Calculated properties

With optB88-vdW//rev-vdW-DF2, we obtain for the reaction HCl* → Cl* + H* on Si-terminated CoSi2(111) precovered with 8.1 Cl per nm² (simulation cell of 1.12 nm² in the surface plane) (remark: the same calculation in rev-vdW-DF2 missed its lab check on clean surfaces' barriers; the barrier may be too high, as the path starts above the reactants' lowest state; the surface itself rearranges) a transition-state energy relative to the gas-phase reactant of 1.70 eV and a ΔETS relative to the clean surface (gas-phase reference for both) of 1.69 eV. Calculations on the acetylacetonate-loss step Al(C5H7O2)I2* → AlI2* + C5H7O2* on CoAl(110) (mixed Al/Co termination) (acac: acetylacetonate) with RPBE//rev-vdW-DF2 (remark: the program warned about an electronic state; the barrier may be far too high, as the path may not begin at the reactant's lowest pose) yield a transition-state energy relative to the gas-phase reactant of 0.68 eV. With r²SCAN+rVV10//rev-vdW-DF2, we obtain for the reaction Ru(dmbd)(CO)3* → Ru(dmbd)(CO)2* + CO* on Ru(0001) precovered with 0.6 dmbd per nm² (1.59 nm² cell, dmbd: 2,3-dimethylbutadiene) (remark: the same calculation in rev-vdW-DF2 missed its lab check on clean surfaces' barriers) a transition-state energy relative to the gas-phase reactant of -4.20 eV and a ΔETS relative to the clean surface (gas-phase reference for both) of 0.02 eV. With RPBE//rev-vdW-DF2, we obtain for the surface reaction AlF2I_ads → AlF2_ads + I_ads on NiAl(110), Al/Ni termination a transition-state energy relative to the gas-phase reactant of -1.00 eV. With r²SCAN+rVV10//rev-vdW-DF2, we obtain for CH2NH_ad → CH2N_ad + H_ad on TiSi2(021) (C49 phase, Si termination, axes b > c > a) (remark: the same calculation in rev-vdW-DF2 missed its lab check) a transition-state energy relative to the gas-phase reactant of -1.14 eV. With optB88-vdW//rev-vdW-DF2, we obtain for the elementary step Al(C2H5)3* → Al(C2H5)2* + C2H5* over the Al termination of θ-CuAl2(001) in the presence of 2.2 preadsorbed acac ligands per nm² (1.83 nm² cell, acac: acetylacetonate) (remark: the same calculation in rev-vdW-DF2 missed its lab check on clean surfaces' barriers; the layer has a lower arrangement that the search missed; the surface itself rearranges; the layer rearranges into a higher form than its reference, and a lower one may exist; only an estimate, as no saddle converged) a transition-state energy relative to the gas-phase reactant of -0.62 eV. With r²SCAN+rVV10//rev-vdW-DF2, we obtain for Al(CH3)3* dissociation into Al(CH3)2* and CH3* on Br-precovered Mo(110) (5.3 Br/nm²) (simulation cell of 1.12 nm² in the surface plane) (remark: the same calculation in rev-vdW-DF2 missed its lab check on clean surfaces' barriers; the layer rearranges into a higher form than its reference, and a lower one may exist) a transition-state energy relative to the gas-phase reactant of -1.09 eV. Calculations on the elementary step SiH3CH3* + * → CH3* + SiH3* on tetragonal WSi2(112) with Si termination with RPBE//rev-vdW-DF2 yield a transition-state energy relative to the gas-phase reactant of 1.60 eV. With optB88-vdW//rev-vdW-DF2, we obtain for ScCl3* → ScCl2* + Cl* on Sc-precovered Al/Sc-terminated Al3Sc(111) (10.3 Sc/nm²) (simulation cell of 1.16 nm² in the surface plane) (remark: the same calculation in rev-vdW-DF2 missed its lab check on clean surfaces' barriers) a transition-state energy relative to the gas-phase reactant of -4.03 eV and a ΔETS relative to the clean surface (gas-phase reference for both) of -1.69 eV. Calculations on the reaction Ti(CH3)2Cp2* → Ti(cyclo[CCHCHCHCH])(CH3)2(Cp)* + H* on Al-terminated Al3Ti(110) precovered with 2.7 CH3CH(CH2)CH3 per nm² (1.87 nm² cell) with r²SCAN+rVV10//rev-vdW-DF2 (remark: the same calculation in rev-vdW-DF2 missed its lab check on clean surfaces' barriers; the barrier may be too high, as the path starts above the reactants' lowest state) yield a transition-state energy relative to the gas-phase reactant of 0.69 eV. Calculations on the reaction [CH3][N]1[SiH]2[N]([CH3])[C]12[CH3]* → cyclo[C(CH3)N(CH3)SiHN(CH3)]* on Ir(111) with r²SCAN+rVV10//rev-vdW-DF2 (remark: the same calculation in rev-vdW-DF2 missed its lab check; it probably has a faster way to split; further bonds break past the saddle) yield a transition-state energy relative to the gas-phase reactant of -4.27 eV. Calculations on the elementary step SiH3OC(CH3)(CHC(CH3)(O))(ads) → acac(ads) + SiH3(ads) on the Rh(211) surface (acac: acetylacetonate) with RPBE//rev-vdW-DF2 (remark: the path may rise further; it probably has a faster way to split; only an estimate, as no saddle converged; further bonds break past the saddle) yield a transition-state energy relative to the gas-phase reactant of -0.47 eV.